Relaxed structures from a DFT study of an O vacancy holding one H in amorphous In-Si-Zn oxide (In:Si:Zn = 3:1:2)

They can include metastable forms and reference structures, such as a clean host or a free molecule. Learned potentials proposed many of the starting structures, and made any amorphous part.

A periodic cell (HIn30O84Si10Zn20, charge +1), relaxed in r2SCAN:
145
Lattice="12.1842 0 0 0 12.1842 0 0 0 12.1842" pbc="T T T"
O 4.244 10.463 0.026
Si 9.542 2.512 0.09
In 11.107 10.702 0.36
O 1.351 7.405 0.503
In 7.926 5.676 0.629
Si 2.767 10.904 0.598
O 9.02 11.007 0.646
O 2.864 0.344 0.722
In 2.069 3.788 0.714
O 9.131 7.864 0.748
O 5.904 6.602 0.827
O 3.96 2.815 0.864
In 11.382 7.585 0.96
Zn 4.906 4.642 1.091
O 0.066 0.183 1.196
O 0.277 4.674 1.166
O 3.699 7.997 1.22
In 5.808 11.197 1.262
O 3.096 5.488 1.465
O 9.184 2.019 1.603
Si 2.446 6.987 1.641
O 6.133 9.077 1.705
O 6.377 1.543 1.755
Si 5.224 7.733 1.794
Zn 8.476 0.342 1.943
In 8.281 9.374 1.88
Zn 11.99 1.935 2.038
O 11.576 9.466 2.002
O 2.354 10.366 2.098
O 1.713 2.619 2.536
O 8.525 5.267 2.505
In 3.4 1.316 2.588
O 5.986 4.102 2.703
O 7.426 11.22 2.768
O 11.128 6.68 2.889
Zn 9.141 3.503 3.027
Zn 11.884 4.884 3.001
In 0.549 11.012 2.975
O 4.684 11.68 2.975
Si 6.12 2.512 3.053
O 1.853 7.271 3.122
O 11.05 3.092 3.188
O 4.949 7.185 3.314
H 11.137 11.85 3.528
O 8.746 8.562 3.656
Zn 3.392 10.541 3.798
O 4.84 2.074 3.898
O 7.525 2.377 3.939
Zn 2.13 3.848 4.03
O 2.135 0.126 4.107
In 9.142 6.505 4.063
In 5.71 5.413 4.28
In 12.014 7.932 4.298
Zn 6.17 11.573 4.28
O 3.524 5.096 4.668
O 0.489 4.551 4.829
In 3.208 7.231 4.82
O 9.293 4.455 4.884
O 0.181 9.977 4.926
O 9.57 1.157 5.014
O 7.182 6.727 5.045
Zn 11.471 2.923 5.081
O 3.154 9.345 5.191
Si 8.065 1.586 5.297
O 2.555 2.436 5.444
In 7.806 9.022 5.407
In 10.816 11.637 5.406
Si 1.791 0.996 5.494
O 0.154 1.233 5.512
O 10.409 7.363 5.536
O 6.036 10.12 5.568
O 7.005 0.451 5.684
O 1.284 7.392 5.808
O 9.214 10.438 6.066
O 5.737 4.566 6.234
Si 9.05 4.059 6.403
Zn 0.995 5.563 6.421
O 8.072 2.718 6.519
In 3.84 3.798 6.481
In 1.245 9.311 6.715
O 4.473 7.36 6.78
O 2.025 0.184 6.867
O 10.505 3.432 6.922
In 4.546 9.466 6.872
In 6.592 6.368 7.064
O 8.521 5.248 7.332
Zn 10.049 7.876 7.308
O 7.829 8.146 7.338
Zn 6.476 11.864 7.445
O 11.098 11.795 7.531
O 2.585 5.13 7.578
Zn 9.181 11.345 7.73
Zn 0.284 0.954 7.823
O 11.877 5.44 7.848
O 5.676 1.381 7.935
O 11.805 8.867 8.033
O 2.797 9.82 7.962
Si 11.404 3.938 8.23
O 3.492 2.656 8.317
Zn 7.503 2.138 8.44
O 0.408 2.837 8.358
O 5.747 10.362 8.449
O 8.034 0.309 8.726
Zn 2.536 11.562 8.653
In 3.629 6.716 8.762
Zn 7.413 9.296 8.783
Si 4.521 1.602 9.006
O 5.808 6.309 9.012
O 9.901 7.111 9.078
O 7.381 3.722 9.399
In 2.111 3.894 9.382
In 8.797 5.262 9.449
O 1.794 7.586 9.436
O 9.196 10.128 9.403
In 11.439 10.488 9.351
O 10.441 3.971 9.533
In 12.039 6.883 9.521
O 0.837 12.043 9.473
O 3.808 0.327 9.713
In 5.631 4.503 10.139
O 3.67 5.073 10.255
O 4.339 8.289 10.319
O 5.077 2.352 10.383
O 0.764 5.067 10.359
Zn 5.257 10.183 10.438
O 7.089 9.145 10.712
In 8.502 11.733 10.75
Zn 6.079 7.451 10.786
In 9.245 8.205 10.821
O 10.745 11.947 10.844
O 7.838 6.438 10.882
O 1.782 2.475 11.149
O 11.22 9.154 11.118
In 0.33 0.922 11.216
In 2.449 8.461 11.175
O 8.556 1.682 11.292
O 10.902 6.55 11.407
Zn 3.501 1.539 11.51
In 11.398 4.536 11.566
O 6.513 12.036 11.632
O 1.69 10.344 11.71
In 6.54 2.027 11.908
O 11.166 2.374 12.045
O 6.413 4.136 12.087
O 9.329 4.117 12.131

A periodic cell (HIn30O84Si10Zn20, charge +1), relaxed in HSE06:
145
Lattice="12.1842 0 0 0 12.1842 0 0 0 12.1842" pbc="T T T"
O 4.264 10.453 0.026
Si 9.546 2.523 0.078
In 11.079 10.724 0.347
O 1.357 7.399 0.517
In 7.909 5.638 0.63
Si 2.784 10.885 0.594
O 9.012 11.014 0.64
O 2.882 0.322 0.726
In 2.077 3.759 0.733
O 9.166 7.916 0.746
O 5.912 6.597 0.819
O 3.96 2.798 0.866
In 11.385 7.617 0.976
Zn 4.904 4.623 1.103
O 0.057 0.19 1.177
O 0.285 4.628 1.164
O 3.709 7.982 1.226
In 5.809 11.173 1.262
O 3.095 5.475 1.447
O 9.202 2.025 1.589
Si 2.458 6.974 1.644
O 6.142 9.06 1.705
O 6.408 1.572 1.758
Si 5.233 7.718 1.795
Zn 8.448 0.355 1.903
In 8.283 9.381 1.884
Zn 11.998 1.942 2.046
O 11.573 9.501 1.973
O 2.35 10.364 2.093
O 1.733 2.602 2.545
O 8.559 5.28 2.49
In 3.412 1.3 2.582
O 5.997 4.115 2.72
O 7.421 11.216 2.751
O 11.142 6.704 2.894
Zn 9.148 3.503 3.03
Zn 11.884 4.896 2.994
In 0.547 11.005 2.959
O 4.692 11.676 2.966
Si 6.13 2.523 3.054
O 1.869 7.249 3.12
O 11.055 3.1 3.196
O 4.958 7.164 3.308
H 11.176 11.869 3.543
O 8.702 8.553 3.658
Zn 3.386 10.544 3.791
O 4.842 2.079 3.873
O 7.528 2.383 3.946
Zn 2.145 3.839 4.041
O 2.145 0.125 4.115
In 9.119 6.51 4.067
In 5.699 5.408 4.3
In 12.002 7.92 4.328
Zn 6.184 11.563 4.277
O 3.528 5.109 4.684
O 0.507 4.562 4.82
In 3.205 7.231 4.808
O 9.292 4.468 4.89
O 0.185 9.96 4.918
O 9.559 1.136 5.013
Zn 11.489 2.945 5.086
O 7.171 6.705 5.055
O 3.182 9.324 5.173
Si 8.065 1.584 5.297
In 7.814 9.033 5.42
In 10.817 11.637 5.408
Si 1.796 1.004 5.492
O 0.164 1.247 5.504
O 2.572 2.438 5.451
O 10.384 7.373 5.532
O 6.045 10.117 5.579
O 6.997 0.462 5.686
O 1.286 7.396 5.803
O 9.214 10.449 6.065
O 5.716 4.573 6.251
Si 9.053 4.065 6.404
Zn 1 5.564 6.425
O 8.084 2.719 6.515
In 3.831 3.81 6.497
In 1.236 9.3 6.715
O 4.471 7.359 6.808
O 2.02 0.213 6.873
O 10.507 3.449 6.925
In 4.544 9.453 6.86
In 6.586 6.367 7.07
O 8.511 5.244 7.337
Zn 10.047 7.878 7.319
O 7.828 8.142 7.33
O 11.1 11.804 7.521
Zn 6.454 11.867 7.456
O 2.581 5.129 7.586
Zn 9.191 11.367 7.733
Zn 0.286 0.964 7.816
O 11.869 5.452 7.841
O 5.655 1.382 7.937
O 2.789 9.838 7.923
O 11.802 8.892 8.028
Si 11.398 3.955 8.241
O 3.498 2.679 8.332
Zn 7.484 2.146 8.423
O 0.394 2.848 8.368
O 5.733 10.341 8.44
Zn 2.515 11.566 8.65
O 8.014 0.311 8.722
In 3.632 6.706 8.77
Zn 7.415 9.297 8.779
Si 4.51 1.609 9.012
O 5.82 6.294 9.023
O 9.906 7.112 9.095
In 11.424 10.498 9.349
O 7.371 3.728 9.393
In 2.103 3.895 9.388
In 8.783 5.264 9.445
O 1.786 7.569 9.437
O 9.179 10.146 9.408
O 10.428 3.997 9.532
In 12.037 6.869 9.522
O 0.814 12.044 9.482
O 3.78 0.346 9.707
In 5.621 4.481 10.129
O 3.672 5.062 10.233
O 0.733 5.049 10.329
O 4.316 8.242 10.335
O 5.083 2.338 10.389
Zn 5.241 10.092 10.425
O 7.079 9.109 10.699
In 8.499 11.756 10.745
Zn 6.088 7.414 10.804
In 9.258 8.204 10.831
O 10.727 11.963 10.835
O 7.875 6.428 10.905
O 11.209 9.192 11.101
In 0.306 0.938 11.205
O 1.775 2.473 11.161
In 2.428 8.431 11.175
O 8.549 1.702 11.288
O 10.949 6.578 11.427
Zn 3.486 1.522 11.504
In 11.398 4.556 11.579
O 1.73 10.318 11.697
O 6.548 12.057 11.679
In 6.541 2.029 11.913
O 11.161 2.39 12.014
O 6.402 4.132 12.077
O 9.337 4.126 12.131

A periodic cell (In30O85Si10Zn20), relaxed in r2SCAN:
145
Lattice="12.1842 0 0 0 12.1842 0 0 0 12.1842" pbc="T T T"
O 9.32 4.062 0.045
O 4.379 10.502 0.102
Si 9.552 2.451 0.154
In 11.26 10.57 0.283
O 1.376 7.421 0.489
Si 2.883 10.921 0.625
In 7.92 5.656 0.659
O 9.183 10.886 0.651
O 2.986 0.36 0.764
In 1.957 3.793 0.823
O 9.153 7.804 0.769
O 3.851 2.9 0.937
O 5.922 6.632 0.861
In 11.414 7.404 1.019
O 0.206 0.084 1.052
Zn 4.862 4.649 1.11
O 0.224 4.835 1.181
O 3.72 8.015 1.226
In 5.943 11.342 1.345
O 3.071 5.508 1.491
O 9.115 1.884 1.614
Si 2.455 7.016 1.646
O 6.171 1.566 1.749
Si 5.243 7.77 1.824
O 6.156 9.113 1.776
In 8.304 9.344 1.875
O 11.66 9.324 1.953
O 2.432 10.379 2.115
Zn 9.214 0.045 2.291
Zn 11.9 1.586 2.308
O 8.512 5.213 2.531
In 3.383 1.331 2.631
O 1.622 2.576 2.604
O 5.963 4.12 2.714
O 7.58 11.267 2.782
In 0.557 10.913 2.92
Zn 9.096 3.422 3.005
Zn 11.836 4.798 3.032
O 11.1 6.614 2.962
Si 6.05 2.524 3.067
O 1.842 7.32 3.115
O 4.762 11.703 3.061
O 11.006 3.031 3.184
O 4.929 7.2 3.337
O 10.966 12.03 3.251
O 8.757 8.517 3.652
Zn 3.444 10.572 3.827
O 4.768 2.158 3.949
O 7.454 2.369 3.953
O 2.131 0.124 4.115
Zn 2.076 3.818 4.089
In 9.122 6.456 4.082
In 5.664 5.413 4.295
In 11.97 7.94 4.304
Zn 6.299 11.516 4.298
O 3.471 5.101 4.691
In 3.179 7.246 4.819
O 9.289 4.419 4.912
O 0.431 4.521 4.876
O 0.147 10.003 4.872
O 9.52 1.264 5.122
Zn 11.365 2.902 5.105
O 7.167 6.701 5.054
O 3.141 9.365 5.21
Si 7.991 1.633 5.344
In 10.771 11.707 5.344
In 7.843 8.991 5.414
Si 1.765 0.981 5.5
O 0.134 1.238 5.505
O 2.524 2.426 5.503
O 10.371 7.368 5.552
O 6.052 10.059 5.557
O 6.97 0.464 5.737
O 1.256 7.407 5.8
O 9.18 10.49 6.023
O 5.695 4.582 6.253
Si 9.016 4.063 6.436
Zn 0.963 5.578 6.438
In 3.811 3.797 6.51
O 7.979 2.771 6.561
In 1.262 9.367 6.662
O 4.463 7.367 6.794
O 1.989 0.146 6.862
In 4.564 9.474 6.891
O 10.456 3.425 6.979
In 6.574 6.378 7.075
O 8.506 5.274 7.347
Zn 10.079 7.866 7.332
O 7.829 8.142 7.352
O 11.09 11.809 7.497
Zn 6.486 11.89 7.516
O 2.557 5.132 7.6
Zn 9.18 11.352 7.711
Zn 0.27 0.961 7.827
O 11.852 5.451 7.875
O 5.691 1.403 8.01
O 11.822 8.885 7.963
O 2.802 9.824 7.962
Si 11.386 3.947 8.259
O 3.502 2.67 8.375
O 0.39 2.845 8.379
Zn 7.532 2.135 8.511
O 5.768 10.367 8.479
O 8.066 0.312 8.748
Zn 2.547 11.562 8.67
In 3.633 6.719 8.769
Zn 7.437 9.302 8.798
O 5.811 6.304 9.027
Si 4.522 1.607 9.07
O 9.908 7.12 9.097
In 11.448 10.493 9.284
O 7.38 3.733 9.434
In 2.099 3.904 9.424
O 9.21 10.124 9.389
In 8.788 5.282 9.457
O 1.804 7.581 9.451
O 0.842 12.055 9.461
O 10.419 3.977 9.562
In 12.041 6.906 9.579
O 3.807 0.323 9.739
In 5.627 4.502 10.176
O 3.672 5.09 10.261
O 4.372 8.309 10.328
O 0.733 5.066 10.383
O 5.079 2.341 10.462
Zn 5.336 10.223 10.519
O 7.138 9.126 10.735
Zn 6.091 7.454 10.806
In 8.584 11.723 10.797
O 10.779 11.898 10.828
O 7.835 6.421 10.908
In 9.269 8.196 10.854
O 11.321 9.082 10.978
In 0.341 0.918 11.227
O 1.764 2.503 11.188
In 2.482 8.468 11.174
O 8.605 1.687 11.26
O 10.867 6.506 11.421
Zn 3.505 1.635 11.589
In 11.363 4.481 11.574
O 6.599 12.027 11.632
O 1.82 10.364 11.715
In 6.627 2.018 11.943
O 11.166 2.347 12.066
O 6.396 4.131 12.125

A periodic cell (HIn30O84Si10Zn20, net moment 1 μB), relaxed in r2SCAN:
145
Lattice="12.1842 0 0 0 12.1842 0 0 0 12.1842" pbc="T T T"
Si 9.44 2.554 0.043
O 4.26 10.432 0.058
In 7.91 5.683 0.649
O 1.343 7.478 0.626
Si 2.747 10.88 0.619
O 8.944 11.029 0.623
O 2.928 0.326 0.736
In 2.142 3.709 0.663
In 11.095 10.908 0.745
O 4.004 2.79 0.758
O 5.907 6.594 0.8
O 9.024 7.672 0.77
O 0.375 4.685 0.858
In 11.331 7.692 0.943
O 0.145 0.366 1.046
Zn 4.875 4.669 0.98
O 3.747 7.962 1.244
In 5.825 11.198 1.355
O 8.997 2.063 1.538
O 3.083 5.467 1.455
Si 2.489 6.979 1.677
O 6.216 9.061 1.677
Si 5.285 7.744 1.79
In 8.374 9.368 1.831
O 6.2 1.508 1.868
O 2.276 10.28 2.011
Zn 8.855 0.247 2.242
O 10.792 9.412 2.195
Zn 12.164 1.792 2.266
In 3.385 1.21 2.623
O 1.79 2.705 2.553
O 5.831 4.13 2.618
Zn 11.814 4.807 2.591
O 8.388 5.217 2.599
O 11.151 6.595 2.81
O 7.463 11.217 2.826
H 10.419 12.056 2.856
Zn 9.115 3.422 3.027
O 4.634 11.586 3.046
Si 5.956 2.57 3.074
O 11.092 3.129 3.085
O 2.023 7.176 3.214
O 5.088 7.228 3.334
O 8.63 8.587 3.747
Zn 2.931 10.564 3.755
O 4.683 2.186 3.957
O 7.299 2.631 4.034
Zn 2.244 4.013 3.959
In 9.18 6.445 4.059
O 2.322 0.274 4.242
In 5.805 5.395 4.222
Zn 6.117 11.554 4.295
In 0.234 7.167 4.439
In 10.472 9.513 4.41
O 9.387 1.414 4.601
O 0.576 4.911 4.688
O 3.647 5.164 4.711
O 0.309 9.338 4.835
O 9.483 4.422 4.906
In 3.429 7.312 4.907
In 10.885 0.053 5.018
Zn 11.514 3.374 5.041
O 0.171 1.553 5.071
O 7.228 6.693 5.091
Si 7.961 1.728 5.244
O 3.227 9.4 5.244
Si 1.756 1.195 5.449
O 10.478 7.449 5.422
O 2.432 2.685 5.52
In 7.498 8.83 5.502
O 7.063 0.474 5.633
O 6.051 10.261 5.803
O 1.608 7.246 6.067
O 5.851 4.495 6.167
O 9.268 9.837 6.264
In 3.973 3.744 6.441
Si 9.189 4.041 6.449
O 8.191 2.707 6.554
Zn 1.24 5.413 6.561
In 1.223 9.242 6.692
O 1.761 0.412 6.861
O 4.564 7.406 6.86
O 10.646 3.484 6.967
In 4.476 9.526 7.023
In 6.54 6.24 7.133
O 10.907 12.124 7.102
O 8.566 5.277 7.255
Zn 9.905 8.07 7.27
Zn 6.577 11.751 7.396
O 7.622 8.035 7.462
O 11.819 5.569 7.621
O 2.768 5.041 7.669
Zn 9.365 11.191 7.684
Zn 0.074 1.037 7.825
O 5.774 1.24 7.957
O 2.672 9.916 7.984
O 11.843 8.944 8.173
O 3.651 2.614 8.276
O 0.473 2.857 8.282
Si 11.568 4.103 8.373
Zn 7.613 2.028 8.521
O 5.727 10.364 8.573
Zn 2.362 11.692 8.577
O 8.132 0.175 8.674
In 3.632 6.663 8.87
Zn 7.38 9.282 8.857
Si 4.601 1.505 8.99
O 9.857 7.175 9.012
O 5.73 6.168 9.073
O 7.316 3.727 9.226
In 11.997 6.95 9.33
In 2.192 3.743 9.368
O 10.321 4.002 9.446
In 8.715 5.29 9.365
O 9.277 10.054 9.429
O 0.638 12.071 9.409
O 1.794 7.459 9.579
O 3.74 0.299 9.652
In 11.483 10.387 9.691
O 0.431 4.814 9.787
In 5.592 4.364 10.157
O 4.342 8.219 10.334
O 5.136 2.224 10.386
O 3.598 4.943 10.406
Zn 5.309 10.308 10.552
O 7.828 6.422 10.845
Zn 6.079 7.436 10.814
O 7.127 9.128 10.777
In 8.508 11.719 10.78
In 9.231 8.173 10.854
O 10.693 11.916 10.959
O 1.781 2.434 11.084
In 0.218 0.985 11.194
O 8.447 1.734 11.223
In 2.487 8.478 11.24
O 11.02 6.623 11.311
In 11.313 4.558 11.412
Zn 3.492 1.445 11.469
O 11.145 9.243 11.504
O 1.749 10.389 11.593
O 6.463 11.986 11.643
O 11.022 2.441 11.85
In 6.484 1.957 12.046
O 6.435 4.095 12.073
O 9.291 4.186 12.149

A periodic cell (HIn30O84Si10Zn20, net moment 1 μB), relaxed in HSE06:
145
Lattice="12.1842 0 0 0 12.1842 0 0 0 12.1842" pbc="T T T"
Si 9.458 2.56 0.029
O 4.303 10.444 0.05
In 7.916 5.675 0.647
O 1.346 7.473 0.635
Si 2.787 10.867 0.605
O 8.954 11.014 0.633
O 2.937 0.314 0.731
In 2.131 3.697 0.679
O 3.986 2.794 0.77
O 0.371 4.665 0.85
O 5.92 6.6 0.791
O 9.028 7.689 0.758
In 11.084 10.912 0.763
In 11.325 7.708 0.949
O 0.124 0.37 1.038
Zn 4.873 4.657 0.99
O 3.755 7.949 1.242
In 5.85 11.194 1.343
O 3.076 5.463 1.444
O 9.028 2.058 1.52
Si 2.495 6.973 1.679
O 6.222 9.053 1.687
Si 5.291 7.738 1.789
In 8.38 9.364 1.84
O 6.229 1.559 1.867
O 2.314 10.269 1.994
Zn 8.852 0.251 2.241
O 10.793 9.418 2.208
Zn 12.178 1.779 2.302
In 3.4 1.215 2.607
O 1.795 2.697 2.558
O 5.858 4.17 2.63
Zn 11.798 4.815 2.575
O 8.45 5.227 2.572
O 11.165 6.611 2.805
O 7.47 11.209 2.818
H 10.454 12.051 2.88
Zn 9.12 3.415 3.022
O 4.66 11.614 3.02
Si 5.959 2.605 3.068
O 11.094 3.137 3.091
O 2.023 7.169 3.21
O 5.085 7.216 3.325
Zn 2.967 10.577 3.737
O 8.631 8.586 3.754
O 4.668 2.229 3.921
O 7.285 2.657 4.05
Zn 2.242 4.005 3.973
In 9.17 6.443 4.061
O 2.352 0.284 4.244
In 5.775 5.402 4.246
Zn 6.135 11.549 4.286
In 0.23 7.173 4.43
In 10.464 9.507 4.422
O 9.352 1.398 4.575
O 0.579 4.919 4.692
O 3.637 5.179 4.725
O 9.472 4.43 4.912
In 3.416 7.315 4.899
O 0.285 9.327 4.867
In 10.87 0.073 5.014
O 0.18 1.548 5.029
Zn 11.516 3.387 5.039
O 7.216 6.691 5.088
Si 7.944 1.737 5.242
O 3.264 9.383 5.205
Si 1.758 1.199 5.438
O 10.471 7.435 5.411
O 2.437 2.685 5.529
In 7.503 8.824 5.504
O 7.04 0.493 5.636
O 6.064 10.25 5.794
O 1.601 7.257 6.052
O 5.819 4.515 6.184
O 9.267 9.821 6.274
In 3.951 3.766 6.459
Si 9.188 4.046 6.45
O 8.204 2.703 6.553
Zn 1.227 5.432 6.564
In 1.195 9.22 6.713
O 1.74 0.431 6.852
O 4.55 7.404 6.872
O 10.649 3.507 6.967
In 4.47 9.517 6.987
In 6.528 6.246 7.137
O 10.876 12.169 7.081
O 8.55 5.27 7.261
Zn 9.878 8.039 7.266
Zn 6.552 11.752 7.406
O 7.619 8.023 7.453
O 11.817 5.585 7.638
O 2.75 5.047 7.676
Zn 9.377 11.19 7.692
Zn 0.067 1.041 7.828
O 2.668 9.936 7.924
O 5.759 1.238 7.969
O 11.856 8.954 8.216
O 3.672 2.654 8.296
O 0.464 2.87 8.286
Si 11.568 4.119 8.383
Zn 7.603 2.017 8.512
O 5.706 10.328 8.551
Zn 2.34 11.694 8.566
O 8.116 0.153 8.677
Zn 7.384 9.284 8.847
In 3.634 6.648 8.874
Si 4.592 1.516 9
O 9.855 7.174 9.025
O 5.73 6.157 9.08
O 7.309 3.719 9.228
In 11.992 6.953 9.339
In 2.181 3.745 9.376
O 10.319 4.021 9.446
In 8.705 5.277 9.362
O 0.614 12.067 9.418
O 9.274 10.054 9.457
O 3.701 0.329 9.634
O 1.795 7.442 9.574
In 11.474 10.384 9.725
O 0.424 4.815 9.789
In 5.586 4.341 10.148
O 5.139 2.208 10.401
O 3.606 4.936 10.381
O 4.324 8.195 10.356
Zn 5.263 10.147 10.523
Zn 6.082 7.387 10.832
O 7.109 9.082 10.756
In 8.513 11.733 10.794
O 7.855 6.401 10.851
In 9.229 8.166 10.855
O 10.688 11.915 10.971
O 1.773 2.439 11.09
In 0.21 0.987 11.2
O 8.464 1.751 11.21
In 2.46 8.441 11.243
O 11.044 6.637 11.319
In 11.313 4.573 11.411
Zn 3.485 1.449 11.471
O 11.154 9.254 11.525
O 1.805 10.364 11.576
O 6.525 12.023 11.693
O 11.03 2.454 11.814
In 6.515 1.965 12.047
O 6.426 4.096 12.063
O 9.304 4.188 12.15

A periodic cell (HIn30O84Si10Zn20, charge -1), relaxed in r2SCAN:
145
Lattice="12.1842 0 0 0 12.1842 0 0 0 12.1842" pbc="T T T"
Si 9.456 2.521 0.149
O 8.887 10.291 0.079
O 4.278 10.46 0.105
In 10.963 10.718 0.378
O 1.337 7.429 0.532
In 2.031 3.816 0.72
In 7.927 5.71 0.652
Si 2.786 10.919 0.651
O 2.965 0.359 0.76
O 3.897 2.914 0.803
O 5.856 6.625 0.822
O 9.075 7.661 0.832
Zn 4.864 4.692 1.039
In 11.348 7.54 0.986
O 0.171 0.184 1.085
O 0.245 4.7 1.15
O 3.676 8.038 1.282
In 5.857 11.287 1.296
O 3.057 5.522 1.503
O 8.892 2.112 1.619
Si 2.426 7.021 1.675
O 6.131 9.092 1.735
O 6.081 1.54 1.788
Si 5.213 7.762 1.813
In 8.273 9.342 1.854
O 11.512 9.414 1.934
H 10.093 11.747 1.901
Zn 12.026 1.847 2.05
O 2.271 10.441 2.142
Zn 8.962 0.389 2.635
In 3.365 1.276 2.633
O 1.706 2.641 2.56
O 8.412 5.254 2.566
O 5.888 4.136 2.662
O 7.494 11.259 2.693
O 11.123 6.621 2.928
Zn 9.102 3.51 3.023
Zn 11.867 4.819 2.975
In 0.351 11.009 3.014
O 4.69 11.644 3.032
Si 5.964 2.557 3.054
O 11.033 3.014 3.175
O 1.843 7.281 3.165
O 4.97 7.195 3.333
O 8.744 8.542 3.641
Zn 3.283 10.596 3.848
O 4.683 2.208 3.94
O 7.348 2.461 3.962
Zn 2.208 3.877 4.026
In 9.151 6.491 4.057
O 2.271 0.218 4.243
Zn 6.214 11.437 4.246
In 5.743 5.414 4.264
In 12.076 7.783 4.378
O 9.329 0.962 4.577
O 3.569 5.125 4.705
O 0.527 4.601 4.794
In 3.252 7.246 4.841
O 9.34 4.406 4.87
O 0.235 9.75 5.035
Zn 11.59 2.985 5.057
O 7.2 6.705 5.063
Si 7.956 1.548 5.193
O 3.199 9.335 5.217
In 10.912 11.513 5.27
In 7.841 8.98 5.411
Si 1.829 1.078 5.577
O 0.185 1.316 5.585
O 2.513 2.56 5.55
O 10.392 7.297 5.574
O 6.08 10.073 5.612
O 6.89 0.454 5.653
O 1.369 7.294 5.889
O 9.191 10.473 5.978
O 5.792 4.53 6.223
Si 9.095 4 6.386
O 8.199 2.59 6.465
In 3.89 3.814 6.519
Zn 1.032 5.492 6.478
O 4.494 7.353 6.82
In 1.235 9.196 6.816
O 10.557 3.412 6.915
In 4.54 9.465 6.894
O 2.06 0.29 6.96
In 6.599 6.332 7.078
O 8.538 5.173 7.318
O 7.842 8.099 7.335
Zn 10.028 7.805 7.351
O 11.101 11.759 7.443
Zn 6.462 11.852 7.429
O 2.611 5.109 7.632
Zn 9.19 11.342 7.654
Zn 0.238 0.949 7.803
O 11.867 5.443 7.874
O 5.672 1.366 7.96
O 2.786 9.827 7.998
O 11.762 8.799 8.086
Si 11.406 3.937 8.254
Zn 7.508 2.129 8.445
O 3.543 2.694 8.376
O 0.403 2.833 8.402
O 5.719 10.374 8.457
O 8.041 0.308 8.668
Zn 7.383 9.278 8.741
Zn 2.491 11.569 8.694
In 3.617 6.704 8.803
Si 4.532 1.594 9.047
O 5.777 6.253 9.01
O 9.836 7.124 9.147
O 7.365 3.735 9.345
O 9.156 10.125 9.305
In 2.106 3.88 9.427
O 1.764 7.572 9.439
In 11.377 10.474 9.351
O 10.409 3.953 9.53
In 8.777 5.28 9.471
O 0.761 12.026 9.47
In 11.981 6.926 9.584
O 3.771 0.343 9.74
In 5.622 4.46 10.165
O 3.662 5.063 10.319
O 4.289 8.256 10.347
O 5.117 2.318 10.422
O 0.734 5.056 10.37
Zn 5.245 10.153 10.498
O 6.988 9.082 10.624
In 8.45 11.726 10.7
Zn 6.027 7.396 10.796
O 10.664 11.955 10.843
O 7.79 6.439 10.888
In 9.161 8.327 10.93
O 11.259 9.138 11.075
In 0.268 0.908 11.22
O 1.727 2.459 11.157
In 2.389 8.485 11.174
O 8.541 1.69 11.279
O 10.896 6.522 11.433
Zn 3.481 1.576 11.533
In 11.358 4.497 11.56
O 6.502 12.055 11.617
O 1.761 10.386 11.7
In 6.562 2.013 12.001
O 11.086 2.354 12.147
O 6.424 4.132 12.101
O 9.295 4.135 12.128
